Computed values

According to DFT (r2SCAN), the Ge1 Hf1 O6 Sr2 (100) surface (Fm-3m) has a surface energy of 1.3 J/m².
According to DFT-PBEsol, the Hf7 N1 (0001) surface (P63/mmc) has a surface energy of 1.9 J/m².
At the DFT (r2SCAN) level, the Hf2 Ir1 Re1 (100) surface (P4/mmm) shows a surface energy of 2.7 J/m².
According to DFT (r2SCAN), the N4 Si2 W1 (10-10) surface (P-6m2) (remark: may be polar) has a surface energy of 4.2 J/m².
At the DFT (r2SCAN) level, the Cu2 Hg1 O4 Si1 (021) surface (Pmn21) (remark: perhaps lowered by a distortion) shows a surface energy of 0.4 J/m².
According to DFT (r2SCAN), the Ag16 Ge7 Mg8 Pb1 Se32 (201) surface (P-4) has a surface energy of 0.3 J/m².
At the DFT (r2SCAN) level, the Pt8 Sn1 (10-10) surface (P-31m) shows a surface energy of 1.7 J/m².
At the r²SCAN+rVV10 level, the Cu1 Pt1 Zn2 (211) surface (Fm-3m) shows a surface energy of 1.7 J/m².
According to DFT (r2SCAN), the O4 Tl2 W1 (001) surface (C2) has a surface energy of 0.1 J/m².
At the DFT (r2SCAN) level, the Ca3 O7 Sn2 (031) surface (Amm2) (remark: may be polar) shows a surface energy of 1.3 J/m².
According to DFT (r2SCAN), the Ge4 Ni3 Pt1 (011) surface (Pm) (NM calculation) has a surface energy of 1.2 J/m².
According to DFT (r2SCAN), the Al1 Cs1 O4 Te1 (111) surface (Pna21) (remark: perhaps lowered by a distortion) has a surface energy of 0.6 J/m².
According to DFT (r2SCAN), the (111) surface of thorianite (ThO2) has a surface energy of 1.0 J/m².
According to DFT (r2SCAN), the alpha-BaAl2Ge2 (201) surface has a surface energy of 0.8 J/m².
At the DFT (r2SCAN) level, the (0001) surface of Y2Po3 (R-3m) shows a surface energy of 0.0 J/m².
According to r²SCAN+rVV10, the Be5 Sb2 Te4 (150) surface (C2221) has a surface energy of 0.5 J/m².
According to DFT (r2SCAN), the Ba1 F3 Li1 (100) surface (Pm-3m) has a surface energy of 0.8 J/m².
At the DFT (r2SCAN) level, the Al1 Rh3 (213) surface (I4/mmm) shows a surface energy of 2.2 J/m².
At the DFT (r2SCAN) level, the Au4 In6 K1 (10-10) surface (P-6m2) shows a surface energy of 0.5 J/m².
At the DFT (r2SCAN) level, the Co1 Tc3 (212) surface (Pmm2) shows a surface energy of 3.0 J/m².
According to DFT (r2SCAN), the NbRuSb half-Heusler (210) surface has a surface energy of 2.2 J/m².
According to DFT (r2SCAN), the (100) surface of Ca5Au2Tl4 (Pbam) has a surface energy of 0.7 J/m².
At the r²SCAN+rVV10 level, the Bi8 Pd7 (21-31) surface (P-3m1) shows a surface energy of 0.9 J/m².
According to r²SCAN+rVV10, the Cl1 F1 Mn1 (001) surface (Pmmn) has a surface energy of 0.1 J/m².